First-principles data

aqueous equilibrium [Bi(NH3)(H2O)7]³⁺ ⇌ [Bi(NH3)(OH)(H2O)4]²⁺ + 2 H2O + H⁺
functional: r²SCAN-D4/SMD//B3LYP-D4 with 12 explicit outer waters
remark: the same calculation in ωB97M-V/SMD missed its lab check; the method's mean absolute error on like measurements is 2.6 log units
−log₁₀ K_a (T = 25 °C): 2.6

Nb(110) with its terrace covered by 0.8 F per nm², etch step *NbF3 + *F → NbF4(g) (the Nb is an adatom, and takes F from the terrace), cell area 1.23 nm²
functional: r²SCAN+rVV10
interatomic Nb-F distance in the activated complex (bond made by the reaction): 2.56 Å
Nb–F separation at the saddle point (shortest of 3 bonds broken in the reaction): 2.26 Å
Nb–F separation at the saddle point (longest of 3 bonds broken in the reaction): 4.24 Å
lower-bound estimate of the imaginary harmonic frequency at the transition state: 124 cm^-1

polar orthorhombic (Pca21) HfO2 with Al on 12.5% of the cation sites, Ce on 6.25% of the cation sites and compensating vacancies on 3.12% of the O sites, stress-free, one quasi-random Hf26Al4Ce2O62 cell, single domain, axis 1 the long one and 3 along the polarization as counted from fluorite
functional: DFT-LDA
remark: not checked against measurements
piezoelectric stress constant e33: -2.39 C/m2
piezoelectric stress constant e31: -0.94 C/m2
piezoelectric stress constant e32: -1.61 C/m2
piezoelectric stress constant e15: 0.06 C/m2
piezoelectric stress constant e24: 0.72 C/m2

subsurface interstitial P under the Al-terminated γ-TiAl(110) surface, indices of the four-atom cell, 1.5 P atoms/nm², most stable site 2.15 to 5 Å deep
functional: r²SCAN+rVV10 on rescaled rev-vdW-DF2 geometries
remark: the same calculation in rev-vdW-DF2 missed its lab check on pure metals; the slab may have a lower magnetic state; metastable, as a structure with a displaced host atom lies over 1 eV lower
formation energy of absorbed P from gas-phase PH₃ with 3/2 H₂(g) as by-product (negative means exothermic): 1.12 eV
relative energy (on-surface phosphorus taken as zero): 2.57 eV

amorphous 5:1:6 indium-gallium-zinc oxide, O atom (bonded to 1 In, 1 Ga and 1 Zn; 2.96 Å from the defect) at an O vacancy holding one H (charge +1; as H on metal; the missing O was bonded to 1 In, 1 Ga and 1 Zn; nearest metals Ga at 1.8 Å, In at 2.0 Å, Zn at 2.8 Å, In at 3.4 Å and Zn at 3.7 Å)
functional: r2SCAN meta-GGA
remark: such values missed their lab check; a learned potential made the glass
¹⁷O NMR quadrupolar coupling parameter C_Q: 3.91 MHz
η_Q: 0.45

zinc-blende SiC, interstitial F
functional: r²SCAN with HSE06 band edges
remark: a lower state may be missing; a charge may not be stable
transition level ε(+1/-1) measured from the VBM: 1.15 eV
transition level ε(+1/-1) measured down from the CBM: 1.07 eV

Cu₂O(100) with 5.6 bridging OH/nm² (model of native copper oxide), reaction O-[C3H9Si]* + MoCl5 → O-MoCl4* + [C3H9Si]Cl at a full inhibitor layer of (dimethylamino)trimethylsilane (bound by SiMe3(NMe2) + H* → SiC3H9* + C2H7N; 2.8 per nm²), supercell area of 1.43 nm²
functional: r²SCAN+rVV10
remark: an unconfirmed saddle
net Bader charge of the reacting O atom at the TS: -1.23 e
net Bader charge of the reacting Si atom at the TS: 2.91 e
net Bader charge of the reacting Mo atom at the TS: 1.91 e
net Bader charge of the reacting Cl atom at the TS: -0.65 e

InGaZnO₄ in the amorphous phase, O atom (bonded to 1 In, 2 Ga and 1 Zn; 3.15 Å from the defect) at an O vacancy holding one H (charge +1; as H on metal; the missing O was bonded to 2 In and 1 Ga; nearest metals Ga at 1.9 Å, In at 2.1 Å, In at 2.7 Å, In at 3.5 Å and In at 3.6 Å)
functional: LAK on r²SCAN geometries
remark: such values missed their lab check; a learned potential made the glass
¹⁷O NMR quadrupolar coupling parameter C_Q: 3.80 MHz

dissociative electron capture by gaseous Mo(CO)₄(PF₃) to form the Mo(CO)₃(PF₃)⁻ anion and neutral CO
functional: PBE0-D3(BJ)//ωB97X-D3(BJ)
remark: not checked against measurements
0 K thermochemical threshold energy: -0.13 eV

non-crystalline Ga-Zn oxide of metal composition Ga:Zn = 1:5, O atom (bonded to 4 Zn; 2.78 Å from the defect) at an O vacancy holding one H (charge -1; as H on metal; the missing O was bonded to 4 Zn; nearest metals Zn at 1.4 Å, Zn at 1.6 Å, Zn at 1.8 Å, Zn at 2.2 Å and Zn at 3.6 Å)
functional: r2SCAN meta-GGA
remark: not checked against measurements; a learned potential made the glass; metals trap two of the electrons, and in HSE06 such forms are almost never as stable as charge +1; without the cell's charged background, about 0.2 eV higher per unit of positive charge; with the core hole its sign may differ
initial-state contribution to the O 1s binding energy shift from the average over O atoms in the defect-free film: -0.08 eV
ΔE_B(O 1s, initial state) with respect to the same site in the defect-free cell: -0.05 eV

monoclinic HfO₂, substitutional Tc on the Hf site, total magnetization (μB): 3 for q = 0, 2 for q = -1
functional: r2SCAN meta-GGA
remark: this method missed its lab check
transition level ε(0/-1) measured from the VBM: 3.33 eV
transition level ε(0/-1) measured down from the CBM: 1.25 eV

amorphous 1:3:6 indium-gallium-zinc oxide, Zn atom (bonded to 5 O; 2.40 Å from the defect) at interstitial H (charge +1; as a hydroxyl; nearest metals Zn at 2.2 Å, Zn at 2.4 Å, Zn at 2.4 Å, Ga at 2.6 Å and Zn at 2.8 Å)
functional: r2SCAN meta-GGA
remark: such values missed their lab check; a learned potential made the glass; includes a lasting rearrangement of the glass
⁶⁷Zn NQCC (C_Q): 21.9 MHz
η_Q: 0.25

elementary step CH₂N* → HCN* + H* at the Al/Ni-terminated (110) surface of NiAl
functional: harmonic transition-state theory on rev-vdW-DF2
remark: this method missed its lab check on barriers
log10 of the forward rate constant in s⁻¹ at 200 °C: 1.2
log10 of the forward rate constant in s⁻¹ at 300 °C: 3.3
log10 of the forward rate constant in s⁻¹ at 400 °C: 4.8
log10 of the backward rate constant in site⁻¹ s⁻¹ at 300 °C and unit coverages: 5.8

monoclinic HfO₂(010) sandwiched between TiN(001) electrodes, Ti atom (bonded to 1 O at 2.07 Å and 5 N at 2.08 to 2.14 Å; bonded to the added O; in the electrode's outer plane) at interstitial O (2.1 Å into the monoclinic HfO2(010) from the electrode's outer plane) in a stack
functional: r²SCAN ΔSCF
remark: atoms' shifts narrowly missed their lab check; one small model of the interface; the stack has a lower, rebuilt form; includes a wider rearrangement of the stack; atoms move off their sites
E_B(Ti 2p3/2) relative to E_F, calibrated to one measured peak: 455.40 eV
Ti 2p core-level shift relative to the mean binding energy inside the defect-free electrode: 0.31 eV

O loss from MoO(N(CH₃)₂)* on the Mo(110) facet giving Mo(N(CH₃)₂)* + O*
functional: RPBE//rev-vdW-DF2
remark: no saddle, as the path falls straight to the products
maximum energy along the proposed reaction path, relative to the adsorbed reactant: 0.36 eV

freestanding (-111)-oriented monoclinic Hf₀.₅Zr₀.₅O₂ (P21/c) thin film with a thickness of 5 cation layers, clean surfaces, Hf and Zr occupying alternate lattice planes
functional: r²SCAN+rVV10
remark: not checked against measurements
average cation Bader charge in cation layer 1 from the surface (averaged over both surfaces): 2.63 e
average cation Bader charge in cation layer 2 from the surface (averaged over both surfaces): 2.67 e
average cation Bader charge in cation layer 3 from the surface (averaged over both surfaces): 2.67 e

vacancy-compensated Fe-doped ZrO₂ (monoclinic, P21/c) with 12.5% Fe on cation sites and 3.12% vacancies on O sites, fully relaxed Zr₂₈Fe₄O₆₂ supercell, one special quasi-random structure
functional: HSE06 on r²SCAN+rVV10 geometries
remark: not checked against measurements
energy relative to the polar o-phase (Pca2_1): -44.4 meV per formula unit

clean In₀.₅Ga₀.₅As(110) surface, etch step HF(g) → F (on 1 In) + H (on 1 As) (HF splitting its H-F bond, starting over In and As), in-plane cell area of 1.46 nm²
functional: r²SCAN+rVV10
remark: the alloy is an ordered stand-in
zero-point vibrational energy (ZPVE) correction to the barrier height from the adsorbed state: -0.12 eV
transition-state ZPVE relative to that of the separated reactants: -0.08 eV
zero-point energy term in the adsorption energy of the pre-reaction complex: 0.04 eV
ΔZPE_rxn (separated reactants → product): -0.01 eV

Al₀.₇₅Sc₀.₂₅N (wurtzite), In content 16.7% of cation sites, unstressed, one Al₂₈Sc₁₂In₈N₄₈ SQS, +P to −P along the lowest unconstrained path located, 48 f.u. switched
functional: DFT-LDA
remark: not checked against measurements
switching barrier E_b: 76.7 meV per formula unit

the aqueous cleavage of the Si-N bond of Si(NHSiH3)(OH)2-NHSiH3 (a cluster model of silicon nitride) by acid hydrolysis with H3O⁺, 3 further explicit waters, etchant at 1 mol/L, an alternative to the lowest path found, associative path
functional: ωB97M-V/C-PCM//B3LYP-D4
remark: this method missed its lab check; ωB97M-V's Si-N barriers are far below those from measured etch rates
maximum Gibbs energy rise from the reactants or any minimum to a later transition state at 25 °C: 49.1 kJ mol⁻¹

Cu in Fm-3m, Al-Ru pair (Al on Cu's site and Ru on Cu's site), 108-site supercell, 2.52 Å apart, on lattice sites 2.53 Å apart, sharing 4 host neighbours
functional: RPBE on rescaled r²SCAN geometries
remark: the same calculation in r2SCAN missed its lab check on indium's pairs in Cu and Ag
E_bind (> 0 attractive, < 0 repulsive): 0.291 eV

Si in Fd-3m, No. 227, under [100] uniaxial tensile stress
functional: r2SCAN meta-GGA
minimum acoustic wave modulus ρv_min² (25% strain in tension): 6.5 GPa

ZrN in Fm-3m, H migration by the interstitial mechanism, no tunneling, under 1 bar of H2, as if the solution stayed dilute and no compound formed
functional: r²SCAN+rVV10 + harmonic transition-state theory on rescaled r²SCAN geometries and vibrations
remark: not checked against measurements
log10 permeability in atoms/(m·s) at 100 °C: -18.1
log10 permeability in atoms/(m·s) at 400 °C: -1.2
log10 permeability in atoms/(m·s) at 800 °C: 6.6

CHC-covered Ru(10-15), A = 1.35 nm²
functional: optB88-vdW//rev-vdW-DF2
mean reaction energy per adsorbate for forming the adlayer from CH₄(g) and H₂(g), at 0.7 nm⁻²: 1.40 eV
mean reaction energy per adsorbate for forming the adlayer from CH₄(g) and H₂(g), at 3.0 nm⁻²: 1.58 eV
mean reaction energy per adsorbate for forming the adlayer from CH₄(g) and H₂(g), at 4.4 nm⁻²: 1.71 eV
mean reaction energy per adsorbate for forming the adlayer from CH₄(g) and H₂(g), at 5.9 nm⁻²: 1.83 eV
mean reaction energy per adsorbate for forming the adlayer from CH₄(g) and H₂(g), at 7.4 nm⁻²: 1.98 eV
mean reaction energy per adsorbate for forming the adlayer from CH₄(g) and H₂(g), at 8.1 nm⁻²: 2.13 eV

hydroxylated MgO(111), with 13.1 bridging OH per nm², F atom (in C2F3O2; bonded to C; accepting an H bond from O; one of 3 alike) of the adsorbed product of the step OH* + CF3COOH → O2CCF3* + H2O, coverage 1.09 per nm²
functional: r²SCAN ΔSCF on r²SCAN+rVV10 geometries
remark: not checked against measurements; the product may have lower forms
F 1s binding energy shift relative to F bonded to C in gas-phase CF₃COOH: -2.77 eV
initial-state contribution to the F 1s core-level shift relative to F bonded to C in gas-phase CF₃COOH: -1.62 eV
electronic relaxation part of the fluorine 1s XPS shift, referenced to F attached to C in CF₃COOH vapour: -1.15 eV

clean TiN(100), reaction Ru(tmm)(CO)3 → Ru(tmm)(CO)2* + CO* (Ru(tmm)(CO)3 = tricarbonyl(trimethylenemethane)ruthenium) at a full inhibitor layer of methanethiol (bound by MeSH → CH3S* + ½ H2; 6.2 per nm²), less one molecule per cell,, supercell area of 1.78 nm²
functional: r²SCAN+rVV10
remark: an unconfirmed saddle; other bonds change too
net Bader charge of the reacting Ti atom at the TS: 1.90 e
net Bader charge of the reacting Ru atom at the TS: 0.85 e
net Bader charge of the reacting C atom at the TS: 0.69 e

Si-terminated C54 TiSi₂(111) slab with Ni substituted at one Si site 0.6 Å below the surface, a < b < c setting, Ni relaxes off-site
functional: rev-vdW-DF2
remark: this method missed its lab check on pure metals; the clean surface is partly reconstructed
Ni-for-Si replacement energy (reference states: ferromagnetic solid for Ni, elemental solid for Si): 0.41 eV
segregation energy ΔE_seg referenced to a like site 4.4 Å beneath the surface (negative values favour this site): -0.27 eV

splitting of surface-bound CCHCCHC into surface-bound CCHC and CHC on the Si-terminated (210) face of TiSi (b shortest, a longest)
functional: harmonic transition-state theory on rev-vdW-DF2
remark: this method missed its lab check on barriers; the barrier may be too low, as DFT didn't follow the whole path
log10 of the forward rate constant in s⁻¹ at 200 °C: 0.0
log10 of the forward rate constant in s⁻¹ at 300 °C: 2.3
log10 of the forward rate constant in s⁻¹ at 400 °C: 3.9
log10 of the backward rate constant in site⁻¹ s⁻¹ at 300 °C and unit coverages: 5.1

AlN in P6₃mc, No. 186, ordered alloy formed by replacing 1 out of every 8 Al atoms with Mg, wurtzite, charge-neutral Al₇MgN₈ supercell, space group P3m1, (10-10)[-12-10] shear, other stress components relaxed
functional: r2SCAN meta-GGA
E_strain at shear strain γ = 1.4%: 0.2 meV/atom
E_strain at shear strain γ = 3.5%: 2.5 meV/atom
E_strain at shear strain γ = 7%: 12.9 meV/atom
E_strain at shear strain γ = 10.5%: 31.5 meV/atom
E_strain at shear strain γ = 14%: 57.3 meV/atom
E_strain at shear strain γ = 17.5%: 88.6 meV/atom

clean (110) surface of tungsten, reaction HfCp(NMe2)3 → Hf(C5H5)(NMe2)2* + NMe2* (HfCp(NMe2)3 = (cyclopentadienyl)tris(dimethylamido)hafnium) at a full inhibitor layer of N,N-dimethylaniline (bound by PhNMe2 → C8H10N* + ½ H2; 2.0 per nm²), A = 1.48 nm², P = 10 Pa
functional: transition-state theory on rev-vdW-DF2//r²SCAN+rVV10
remark: not checked against measurements; from a constrained structure, not a true saddle; the final products' energy is unknown; with estimated vibrations
log10 of the net rate per site in s⁻¹ at 150 °C, for this reaction in the absence of competing ones: -76.2
log10 of the net rate per site in s⁻¹ at 250 °C, for this reaction in the absence of competing ones: -63.0
log10 of the net rate per site in s⁻¹ at 350 °C, for this reaction in the absence of competing ones: -54.0

reaction Rh(acac)(CO)2* → Rh(CO)2* + acac* on Rh(111) precovered with 10.2 H per nm², 1.57 nm² cell, acac: acetylacetonate
functional: RPBE//rev-vdW-DF2
remark: the barrier may be too high, as the path starts above the reactants' lowest state
activation energy from the adsorbed reactant: 1.53 eV
transition-state energy relative to the gas-phase reactant: 1.13 eV
ΔE_a,app (covered − clean), with gas-phase reference states: 0.90 eV

single Ru adatom at an A step (with a square microfacet) of Co(0001)
functional: transition-state theory on RPBE
remark: the same calculation in r2SCAN+rVV10 missed its lab check on barriers; only a scale, as the barrier is under 3 kT
terrace hopping rate per path at 100 °C: 1.1e+11 s⁻¹
terrace hopping rate per path at 250 °C: 2.5e+11 s⁻¹
terrace hopping rate per path at 400 °C: 4e+11 s⁻¹